Computed values

Crystal  Space group  Theory  Volume per atom [Å^3/atom]
Co$_{3}$Lu$_{2}$B$_{6}$  Cmmm  r²SCAN  10.0